Calculated properties

crystal & system & functional & remark & carbon–hydrogen bond length [angstrom] & carbon–carbon bond length [angstrom] \\
\hline
α-cristobalite SiO2(101) with 4.9 single silanols per nm² & C atom (in C12H31AlN3; bonded to 3 H and C; 1.8 Å above the adsorbate-free surface's top heavy atom; one of 3 alike) of reacted Al(NEt2)3 (turned into C12H31AlN3 (with H from the slab, on O)), coverage 0.61 per nm² & r2SCAN+rVV10 & other products may be lower & 1.09 & 1.52 \\